DFT results

Calculations on cubic Cd<sub>4</sub>O<sub>3</sub>Te (space group P-43m, cubic) with HSE06 with spin-orbit coupling yield a k-space distance between the Weyl points nearest E<sub>F</sub> (HSE06) of 0.00 Å⁻¹ and a common logarithm of the number of conduction electrons per cubic centimetre at 300 K at the HSE06 level of 18.9. Calculations on rhombohedral MgSb<sub>4</sub>Te<sub>4</sub> (space group R-3m, rhombohedral) with HSE06 with spin-orbit coupling yield a k-space distance between the Weyl points nearest E<sub>F</sub> (HSE06) of 0.00 Å⁻¹ and a common logarithm of the number of conduction electrons per cubic centimetre at 300 K at the HSE06 level of 18.3.